With r²SCAN, we obtain for TiMnAs (space group P-62m) a shear modulus μ of 81 GPa and a Young's modulus of elasticity of 199 GPa.
With r²SCAN, we obtain for Ba3La2V5O15 (space group P4/mmm) a shear modulus μ of 99 GPa and a Young's modulus of elasticity of 248 GPa.
With r²SCAN, we obtain for LiZn3PN4 (space group P-43m) a shear modulus μ of 98 GPa and a Young's modulus of elasticity of 250 GPa.
Calculations on Mn2Ir5AlB2 (space group P4/mbm) with r²SCAN yield a shear modulus μ of 131 GPa and a Young's modulus of elasticity of 334 GPa.